Computed values

Calculations on LiUSb2S6 in P21/c, No. 14 with r²SCAN+rVV10 yield an average Bader volume of Li of 3.7 Å^3, an average Bader volume of U of 18.4 Å^3, an average Bader volume of Sb of 22.3 Å^3 and an average Bader volume of S of 29.0 Å^3.

Calculations on C10H14B2Cl4MnN2O4 in P-1, No. 2 with r²SCAN+rVV10 yield a Vzz at the N nucleus of 1.44 ×10²¹ V/m², an asymmetry parameter of the electric field gradient at N of 0.56, a N quadrupolar coupling constant CQ (absolute value) of 0.711 MHz, a highest N NQR frequency of 0.633 MHz, a Vzz at the Mn nucleus of -1.86 ×10²¹ V/m² and an asymmetry parameter of the electric field gradient at Mn of 0.46.

With r²SCAN, we obtain for MgCuAg2 in Fm-3m, No. 225 a nearest-neighbour bond length d(Cu–Ag) of 2.74 Å and a nearest-neighbour bond length d(Mg–Ag) of 2.74 Å.

With r²SCAN, we obtain for Fe2CoSn3 in Cmmm, No. 65 an electron occupation of the 5p subshell per tin atom of 2.8 and a band center ε_5p − EF of occupied Sn states of -3.77 eV.